r²SCAN+rVV10 predicts that the reaction P=O + H2O → P(OH)-OH of one molecule with one P=O bond in amorphous phosphosilicate with a 1:8 phosphorus-to-silicon atom ratio (represented by Si32P4O74) (at one 1.45 Å bond picked for a low transition state, with the attacked P bonded to 4 O, and the double bond's O to 1 P, before the molecule comes) (remark: the glass is a bond-switching model) has a Bader atomic charge Q of the attacked phosphorus centre of 3.76 e and a partial charge on the double bond's oxygen from Bader analysis of -1.46 e.